Calculated properties

With DFT (LDA), we obtain for cubic Hf4Ir3RhAs4 in P-43m a HfRhAs–HfIrAs mixing energy (F-43m endmembers as reference) of 0.287 meV/atom.